Calculated properties

Na2In2RhO6 (space group C2/m)
functional: r2SCAN
local magnetic moment on Rh: 0.56 μB